First-principles data

| Formula | Space group | Functional | Ionization potential of the 2D sheet [eV] | Monolayer electron affinity [eV] | Layer thickness d (between outermost atomic centres) [Å] | Stacking period per layer in the parent crystal [Å] | Distance of closest approach between atoms of different layers [Å] |
|---|---|---|---|---|---|---|---|
| orthorhombic MnGaSn$_{2}$S$_{5}$ (manganese gallium tin sulfide) | Cmc2$_{1}$ | r2SCAN+rVV10 | 5.84 | 4.99 | 13.26 | 9.05 | 3.16 |
| orthorhombic Cr$_{2}$O$_{5}$ (chromium oxide) | Cmcm | r2SCAN+U+rVV10 | 7.50 | 5.80 | 4.47 | 5.00 | 2.68 |